DFT results

Task: estimate the r²SCAN on r²SCAN+rVV10 geometries result for an O atom (in HO2; bonded to O, and to Ti of the surface; accepting an H bond from O) of the adsorbed product of the step OH* + H2O2 → OOH* + H2O on (001)-oriented anatase TiO2 after surface hydroxylation (4.7 × 10¹⁴ terminal OH groups/cm²) (adsorbed at an areal density of 0.78/nm²) (remark: the real surface's full reconstruction is left out; the product may have lower forms).
Answer: Bader charge of O (ground state) -0.52 e

Task: estimate the r²SCAN on r²SCAN+rVV10 geometries result for an O atom (in a molecule with no bond to the surface; bonded to H and C; donating an H bond to O) of intact adsorbed acetic acid on α-quartz SiO2(0001) with 9.7 geminal silanols per nm² (coverage 0.70 per nm²).
Answer: Bader charge of O (ground state) -1.23 e, Bader charge of O (with the core hole, counting its charge) -0.72 e and adsorbate's gain of Bader electrons with the core hole (which overstates the charge transfer) 0.11

Task: estimate the r2SCAN result for an O atom (bonded to 3 Zr at 2.00 to 2.25 Å; 1.9 Å from the defect's centre; 5.3 Å into the amorphous ZrO2 from the electrode's outer plane) at an O vacancy (4.1 Å into the amorphous ZrO2 from the electrode's outer plane) in a stack of metal-insulator-metal stack (amorphous ZrO2, TiN(001) electrodes, O excess of 5.2 atoms/nm²) (remark: one small model of the interface; includes a wider rearrangement of the stack; atoms move off their sites; a lower structure may be missing).
Answer: Bader charge of O (ground state) -1.28 e and gain of electrons on the atom with a core hole (in the bands within about 1 eV of the Fermi level) 0.00

Task: estimate the r2SCAN result for Cu on Y's site in cubic Y2O3 (space group Ia-3) (charge -2, on the Y site with 6 O at 2.25 to 2.33 Å).
Answer: Bader charge of O (one atom 2.0 Å from the defect's centre) -1.38 e, Bader charge of O (one atom 2.1 Å from the defect's centre) -1.39 e, Bader charge of O (one atom 2.4 Å from the defect's centre) -1.42 e, Bader charge of O (one atom 2.6 Å from the defect's centre) -1.44 e, Bader charge of O (one atom 3.0 Å from the defect's centre) -1.44 e and Bader charge of O (one atom 3.1 Å from the defect's centre) -1.43 e

Q: What does r2SCAN give for an O-site vacancy next to a substitutional Li impurity at the Ga site in beta-Ga2O3 (defect charge -2, 3-fold O site (O–Ga 1.84–1.94 Å) and 6-fold Ga site (Ga–O 1.94–2.07 Å)) (remark: the vacancy's electrons may be shared out unevenly)?
A: The Bader charge of O (mean over 2 atoms 2.3 Å from the defect's centre) is -1.32 e, the Bader charge of Ga (mean over 2 atoms 2.4 Å from the defect's centre) is 1.31 e, the Bader charge of O (mean over 2 atoms 2.4 Å from the defect's centre) is -1.32 e, the Bader charge of O (mean over 2 atoms 3.0 Å from the defect's centre) is -1.31 e, the Bader charge of Ga (mean over 2 atoms 3.1 Å from the defect's centre) is 1.99 e and the Bader charge of O (mean over 2 atoms 3.1 Å from the defect's centre) is -1.29 e.

Task: estimate the r²SCAN on r²SCAN+rVV10 geometries result for an O atom (bonded to C; O-C 1.15 Å; one of 2 alike) of intact adsorbed Mo(CO)6 on clean C54-TiSi2(001) slab (adsorbed at an areal density of 0.64/nm²) (remark: the thin slab distorts; the surface is metastable, as it has a lower form; at best metastable, as a reacted form is lower).
Answer: Bader charge of O (ground state) -1.15 e

Q: What does r2SCAN give for a H interstitial defect next to a substitutional Hf impurity at the Al site in corundum (Al2O3) (charge state -2) (remark: the vacancy's electrons may be shared out unevenly)?
A: The Bader charge of O (one atom 4.9 Å from the defect's centre) is -1.66 e.

Task: estimate the r²SCAN on r²SCAN+rVV10 geometries result for a surface O atom (bonded to H, and to C of the adsorbate; donating an H bond to F; 2.4 Å above the adsorbate-free surface's top heavy atom) beside reacted CF2 (split into CHFO (with OH from the slab, with no bond to the surface) and F (on Mg)) on hydroxylated MgO(111) (13.1 bridging OH/nm²) (adsorbed at an areal density of 1.09/nm²) (remark: other products may be lower).
Answer: Bader charge of O (ground state) -1.29 e